With binary-encounter-Bethe (BEB) theory on Hartree-Fock orbitals with an ωB97M-V threshold, we obtain for gaseous RuOCl4 (name: tetrachlorooxoruthenium) (remark: not checked against measurements; Hartree-Fock's electronic state may differ from DFT's) a total ionization cross section at an incident electron energy of 12 eV of 0.132 Å², a total ionization cross section at an incident electron energy of 15 eV of 1.42 Å², a total ionization cross section at an incident electron energy of 20 eV of 5.10 Å², a total ionization cross section at an incident electron energy of 30 eV of 10.5 Å², a total ionization cross section at an incident electron energy of 50 eV of 15.3 Å² and a total ionization cross section at an incident electron energy of 70 eV of 16.4 Å².